Simulation summary

Calculations on Ti4Ni2Si3Ge in Amm2 with HSE yield a formation energy of -0.74 eV per atom.

With HSE, we obtain for SrAsP2 in P-1 a formation energy of -0.69 eV per atom.

Calculations on MgTaRh$_2$ in Fm-3m, no. 225 with r2SCAN-L yield a formation energy of -0.56 eV per atom.

Calculations on In$_3$GaAs$_3$P in P4/mmm, no. 123 with PET-OMAD-S (machine-learned potential) yield a formation energy of -0.03 eV per atom.

With GGA-PBEsol, we obtain for Ta$_2$NbMo$_5$ in I4/mmm, no. 139 a formation energy of -0.15 eV per atom.

With HSE, we obtain for SrFeAlSe$_4$ in P4/nbm, no. 125 a formation energy of -1.19 eV per atom.

Calculations on Ni2Si3 in P-4c2 with MACE-MPA-0 (machine-learned potential) yield a formation energy of -0.20 eV per atom.

With GGA-PBEsol, we obtain for Ir6 Mo1 Ti8 W1 in I4/mmm a formation energy of -0.69 eV per atom.

With SevenNet-0 (machine-learned potential), we obtain for NaBrF in I4/mmm, no. 139 a formation energy of -1.76 eV per atom.

With WC, we obtain for TaSn in F-43m a formation energy of 1.61 eV per atom.

With r2SCAN+SOC, we obtain for Cu$_2$ZnPbS$_2$Se$_2$ in Fmm2, no. 42 a formation energy of -0.43 eV per atom.

With RPA@r2SCAN, we obtain for RhAgF$_6$ in R-3, no. 148 a formation energy of -1.28 eV per atom.

With GGA-PBEsol, we obtain for KScSSe in R3m, no. 160 a formation energy of -1.71 eV per atom.

With GGA-PBEsol, we obtain for SnPb$_2$STe$_2$ in C2/c, no. 15 (remark: doubtful: it relaxed to a cell whose proportions differ from the given one's by over 8%) a formation energy of -0.37 eV per atom.

With rev-vdW-DF2, we obtain for Bi4As4Se8TeS3 in Pm a formation energy of -0.23 eV per atom.

Calculations on MgLu$_2$O$_4$ in Cmce, no. 64 with GGA-PBEsol yield a formation energy of -3.22 eV per atom.

With PET-OMat-S (machine-learned potential), we obtain for Cr$_2$VWN$_4$ in P3m1, no. 156 a formation energy of -0.52 eV per atom.

With PET-OMat-S (machine-learned potential), we obtain for CsRbIrCl$_4$Br$_2$ in I-4m2, no. 119 a formation energy of -1.31 eV per atom.

Calculations on TiSiP in P4/nmm with GAM yield a formation energy of -0.58 eV per atom.

With WC, we obtain for LaSiNbO6 in P-31c (remark: doubtful: it includes the strain energy of another functional's geometry) a formation energy of -2.99 eV per atom.

With MACE-MPA-0 (machine-learned potential), we obtain for SiSn in F-43m a formation energy of 0.14 eV per atom.

With SevenNet-0 (machine-learned potential), we obtain for LiAgIn$_2$Se$_4$ in Ama2, no. 40 a formation energy of -0.62 eV per atom.

With PET-OMat-S (machine-learned potential), we obtain for Zr$_4$MnPd$_3$ in P4/mmm, no. 123 a formation energy of -0.51 eV per atom.

With r²SCAN, we obtain for CrMoP2 in P-6m2 (P-6m2 order with 19% unlike pairs) a formation energy of -0.52 eV per atom.